When Mg4Ag4Zn7Ga in C2, No. 5 (far pair) is calculated with r2SCAN meta-GGA, the d_min(Ga–Ga) is 4.886 Å.